DFT results

When C on Ga's site in zinc-blende GaSb (F-43m) (charge +1, no free-carrier scattering) is calculated with r2SCAN + T-matrix and Boltzmann transport (remark: this method missed its lab check on dopants that give free carriers; the defect's scattering is probably a little low), the lattice thermal conductivity at 300 K (1e17 defects/cm³) is 36.2 W/(m K), the lattice thermal conductivity at 300 K (1e18 defects/cm³) is 36.0 W/(m K), the lattice thermal conductivity at 300 K (1e19 defects/cm³) is 34.3 W/(m K), the lattice thermal conductivity at 300 K (1e20 defects/cm³) is 25.7 W/(m K) and the lattice thermal conductivity at 300 K (1e21 defects/cm³) is 12.5 W/(m K).
When the gas-phase reaction [BCl2I]2 → 2 BCl2I is calculated with PBE0-D3(BJ) (remark: not checked against measurements; the dimer is a loose pair), the dissociation enthalpy at 298 K is 12.1 kJ/mol and the reaction entropy at 298 K and 1 bar is 153 J/(mol K).
We ran PBEsol + harmonic transition-state theory on rescaled r2SCAN geometries and vibrations on hydrogen hopping between interstitial positions in nickel monoaluminide (Pm-3m, cubic) (over-barrier hopping only) (remark: not checked against measurements) and found that its log10 of the diffusivity in m²/s (100 °C) is -14.1, its log10 of the diffusivity in m²/s (400 °C) is -10.6, its log10 of the diffusivity in m²/s (800 °C) is -9.0, its activation energy of diffusion (Arrhenius slope at 400 °C) is 0.58 eV and its log10 of the diffusion prefactor D0 in m²/s (400 °C) is -6.2.
We ran CCSD(T)//ωB97X-D3(BJ) on the dissociation of CFBrI2 into CFBrI and I in the gas phase (remark: not checked against measurements) and found that its bond dissociation energy at 0 K is 1.82 eV.
We ran ωB97M-V/C-PCM//B3LYP-D4 on the aqueous reaction Si(NHSiH3)2(NH2)-NHSiH3 + OH⁻ (Si–N scission, SiN_x cluster model) (with 3 extra explicit water molecules and 1 M etchant, via an associative route) (remark: this method missed its lab check; ωB97M-V's Si-N barriers are far below those from measured etch rates) and found that its Gibbs energy barrier at 25 °C (largest rise from the reactants or any minimum reached first) is 59.0 kJ/mol and its log10 of the Eyring rate per bond in s⁻¹ (25 °C, 1 mol/L of etchant) is 2.5.
We ran r2SCAN+rVV10 on the band of the Ge-H stretch of GeH bonded to Ge and two Si (one mode per cell) at the reacting site before the step Si-H* + MoO2Cl2 → Si-MoO2Cl* + HCl on H-terminated Si0.5Ge0.5(100)-(2×1) (one H per dimer atom) (1.2 nm² surface cell) (remark: one random arrangement of the alloy) and found that its mean length of the stretching bonds is 1.540 Å and its Cartesian force constant between the bond's two atoms (along the bond) is 15.0 eV/Å².
We ran DFT (r2SCAN) on interstitial hydrogen near the interface between amorphous HfO2 and the underlying amorphous InGaZn4O7 (1.8 Å from interface 1 in a-HfO2, bonded to 1 O for q = +1 and to 1 Ga + 1 Zn for q = -1) (remark: one site in one model; shallow levels aren't counted) and found that its stable charge across the gap of amorphous InGaZn4O7 is 1 e.
When Bi at the coincidence interface of Cu(111) with bcc Ta(110) (one solute atom per 0.78 nm², matched at 14:10 surface cells, rotated by 10.2°, Ta strained by 3.1% and -2.7%) is calculated with DFT (r2SCAN) (remark: not checked against measurements; an idealized interface, with no sites tried inside the Ta; the conductor would break within itself first), the free-surface segregation energy from a substitutional site in bulk Cu (negative if bound) (solute on the Ta fracture surface) is -3.51 eV.